With LDA, we obtain for TiNbMo2Al12 (space group I4/mmm) a N(E) within ~0.4 eV of EF of 0.389 states/eV per atom.

Calculations on Ge substituting for In in Sc2InN3 (space group P2/m) (1 in 4) with GGA-PBEsol yield a substitution energy of 0.68 eV.

Calculations on Ta11W (space group Cmmm) with PET-OMat-S (machine-learned potential) yield a lowest zone-centre optic mode frequency (negative when imaginary) of 76.48 cm-1.

Calculations on the (11-20) face of In4P3Sb (space group R3m) (10.7 Å film) with LDA (remark: doubtful: it includes the strain energy of another functional's geometry) yield a surface formation energy of 0.62 J/m².

Calculations on a Va_Ag (q = 0) center in AgCu2VSe4 (space group P-42m) (32-atom cell, from the pure elements) with GGA-PBEsol yield a defect formation enthalpy ΔHf of 0.67 eV.

Calculations on Au2HgSiSTeSe2 (space group Cm) with sX-LDA (remark: doubtful: it includes the strain energy of another functional's geometry) yield an excess enthalpy over a mechanical mixture of Cm Au2HgSiSSe3 and Cm Au2HgSiSTe3 of 8.445 meV atom⁻¹.

With GGA-PBEsol, we obtain for BaZnSe2 (space group P4_2/m) an E_form of -1.27 eV per atom.

With GGA-PBEsol, we obtain for a neutral Ba interstitial in BaB6 (space group Pm-3m) (56-atom cell, Ba-rich) a defect formation enthalpy ΔHf of 8.72 eV.

Calculations on an O_F center in potassium trifluorostannate(II) (KSnF3) (space group R-3) (8.33% O) with GGA-PBEsol yield a net μ_spin per cell of 1 μB and a largest local spin magnetic moment μ_spin of 0.177 μB.

Calculations on Nb3MoWAl (space group Cm) with HSE yield a N(E) within ~0.4 eV of EF of 0.620 states/eV per atom and an excess enthalpy over a mechanical mixture of C2/m Mo4WAl and C2/m Nb4WAl of 0.086 meV atom⁻¹.

With GGA-PBEsol, we obtain for MgMnBi2S4Cl2 (space group C2/m) (remark: not the ground state) a net spin moment of 0.50 μ_B/atom.

With AM05, we obtain for the (10-10) face of Tl2ZrF6 (space group P-3m1) (10.5 Å film) a surface formation energy of 0.10 J/m².

Calculations on Re substituting for Ag in AgInTe2 (space group I-42d) (1 in 10) with MACE-MPA-0 (machine-learned potential) yield a substitution energy of 3.39 eV.

Calculations on manganese aluminum (MnAl) (space group Pm-3m) with r²SCAN yield a N(E) within ~0.4 eV of EF of 0.507 states/eV per atom, a spin polarization near EF of -39.32 % and a largest local spin magnetic moment μ_spin of 3.377 μB. Experiment gives MnAl (τ, P4/mmm) an ordered moment of 1.94 μB (for Mn).

Calculations on a v_Sc (q = 0) center in ScPd5Si (space group P4/mmm) (28-atom cell) with r2SCAN+SOC yield a N(E) within ~0.4 eV of EF of 0.356 states/eV per atom.

With GW (G₀W₀@r2SCAN), we obtain for Na2HgSe2 (space group I4/mmm) a calculated widest gap in the density of states around EF of 2.666 eV and a calculated ε(lowest unoccupied) − ε(highest occupied) of 2.666 eV.

Calculations on the (010) face of Au2Ag6Sb (space group Immm) (17.4 Å film) with r2SCAN+rVV10 yield a surface formation energy of 1.20 J/m².

Calculations on Hf3N2 (space group R-3c) with r²SCAN yield a volume per atom of 13.7 Å3/atom.

With r²SCAN, we obtain for the (11-20) surface of Ga2AlBAs4 (space group R3m) (3.9 Å film) an electron affinity of 3.73 eV.

With vdW-DF2, we obtain for the (11-20) face of BaCa2Br6 (space group P-31m) (11.0 Å film) (remark: doubtful: it includes the strain energy of another functional's geometry) a surface formation energy of 0.32 J/m².

Calculations on a freestanding sheet of SiBiTe3 with HSE yield a calculated widest gap in the density of states around EF of 2.046 eV and a calculated ε(lowest unoccupied) − ε(highest occupied) of 2.046 eV.

With LDA, we obtain for the (100) face of Sc2CuGa2 (space group P4/mbm) (9.7 Å film) a work function φ of 3.23 eV.

Calculations on the (10-10) surface of FeCo8Ni3 (space group P-31m) (7.4 Å film) with HSE (remark: doubtful: the run may have ended in a false, metastable or unconverged electronic or spin state) yield a N(E) within ~0.2 eV of EF of 0.202 states/eV per atom and a spin polarization near EF of 14.80 %.

Calculations on NiTi2O5 (space group Cmcm) with GGA-PBEsol yield a net spin moment of 0.25 μ_B/atom.

With HSE, we obtain for a Br_P center in chalcopyrite zinc tin diphosphide (space group I-42d) (5% Br) a lattice parameter a of 5.698 Å, a c of 11.45 Å, a mean distance between the dopant and its 4 nearest neighbours of 2.832 Å and a per-atom volume change ΔV/V0 of 1.889 %.

Calculations on Fe2Pt3Ni3 (space group Pmmm) with r²SCAN yield a lattice parameter a of 3.642 Å, a lattice parameter b of 3.767 Å and a c of 7.521 Å.

With r²SCAN, we obtain for Au8Ag3 (space group C2/m) a N(E) within ~0.4 eV of EF of 0.264 states/eV per atom.

Calculations on the (110) face of RaSrCdSb2 (space group Cmc2_1) (9.4 Å film) with PET-MAD-S 1.6 (machine-learned potential) yield a surface formation energy of 0.72 J/m².

With MACE-MPA-0 (machine-learned potential), we obtain for UPdIn (space group P-62m) a volume per atom of 21.9 Å3/atom.

Calculations on the (110) face of HfTi4C5 (space group I4/mmm) (6.6 Å film) with GGA-PBEsol yield a surface formation energy of 1.87 J/m².

With r²SCAN, we obtain for the (101) surface of La4YGa5 (space group P4/mmm) (14.4 Å film) a mean NN distance of 3.047 Å, a z_max − z_min of the slab's atomic positions of 14.26 Å and a shortest nearest-neighbor distance of 2.695 Å.

Calculations on the (110) surface of Ga3As2Sb (space group Cmc21) (12.1 Å film) with r²SCAN yield a calculated band gap of 1.22 eV.